Crystal; Symmetry; System; Method; Remark; Result
BaAl2SnO6; P4/mmm; at 12 GPa; PBEsol; doubtful; DOS within ~0.2 eV of E_F 0.106 states/eV per atom
MoVN2; R-3m, rhombohedral; -; AM05; doubtful; "DOS within ~0.2 eV of E_F 0.838 states/eV per atom; mean Fermi velocity ⟨v_F⟩ 3.994 10⁵ m/s"